Calculated properties

HSE06 gives the V(O)-H(i) complex in monoclinic Ga2O3 (on the O site with 3 Ga neighbours at a mean 1.91 Å, net spin 1 μB at charge +2 and 0 μB at charge +1, in a metastable form at charge +1) (remark: one charge is never the lowest (negative U); the pair isn't bound at some charges; the host also self-traps holes; such values missed their lab check) an emission width at 0 K (hole capture at charge +1) of 0.51 eV.

HISS gives an Au(Si) center in Si (net spin 1 μB at charge 0 and 0 μB at charge -1) (remark: the spin is unsure; a lower electronic state was found; such values missed their lab check) an emission width at 0 K (electron capture at charge 0) of 0.11 eV and an emission width at 0 K (hole capture at charge -1) of 0.12 eV.

DD-r2SCAN predicts that a Pd(Hf) center in baddeleyite-type HfO2 (net spin 0 μB at charge 0 and 1 μB at charge -1) (remark: such values missed their lab check) has an emission width at 0 K (electron capture at charge 0) of 0.61 eV.

HSE06 predicts that C on N's site in wurtzite AlN (P63mc) (net spin 2 μB at charge +1 and 1 μB at charge 0) (remark: such values missed their lab check) has an emission width at 0 K (electron capture at charge +1) of 0.55 eV.

DD-r2SCAN predicts that the Cl(C)-V(C) complex in 4H-SiC (on the hexagonal site of C and the hexagonal site of C, net spin 1 μB at charge 0 and 0 μB at charge -1) (remark: such values missed their lab check) has an emission width at 0 K (hole capture at charge -1) of 0.50 eV.

DD-r2SCAN predicts that Ag on Si's site in β-Si3N4 (P63/m) (net spin 3 μB at charge 0 and 2 μB at charge -1) (remark: such values missed their lab check) has an emission width at 0 K (electron capture at charge 0) of 0.59 eV and an emission width at 0 K (hole capture at charge -1) of 0.50 eV.

DD-r2SCAN predicts that an Au(Ga) center in GaP (net spin 2 μB at charge 0 and 1 μB at charge -1) (remark: the spin is unsure; such values missed their lab check) has an emission width at 0 K (electron capture at charge 0) of 0.12 eV and an emission width at 0 K (hole capture at charge -1) of 0.12 eV.

HISS gives interstitial N in wurtzite ZnO (P63mc) (net spin 2 μB at charge +1 and 1 μB at charge 0) (remark: such values missed their lab check) an emission width at 0 K (hole capture at charge 0) of 0.52 eV.

HISS predicts that a Rh(Al) center in alpha-Al2O3 (net spin 1 μB at charge +1 and 0 μB at charge 0) (remark: such values missed their lab check) has an emission width at 0 K (electron capture at charge +1) of 0.73 eV and an emission width at 0 K (hole capture at charge 0) of 0.72 eV.

r2SCAN gives a Sb(N) center in GaN (net spin 1 μB at charge +1 and 0 μB at charge 0) (remark: such values missed their lab check) an emission width at 0 K (electron capture at charge +1) of 0.37 eV.

HISS gives a V(Si) center in sinoite (Si2N2O) (net spin 0 μB at charge 0 and 1 μB at charge -1, in a metastable form at charge -1) (remark: one charge is never the lowest (negative U); such values missed their lab check) an emission width at 0 K (electron capture at charge 0) of 0.76 eV and an emission width at 0 K (hole capture at charge -1) of 0.75 eV.

HISS gives an O(N) center in BN (#216) (net spin 1 μB at charge 0 and 0 μB at charge -1) (remark: one charge is never the lowest (negative U); such values missed their lab check) an emission width at 0 K (hole capture at charge -1) of 0.85 eV.